First-principles data

NiCu2Al3 [P4/mmm], Au substituting for Cu, 1 in 8 by PBEsol → ΔE_sub -0.08 eV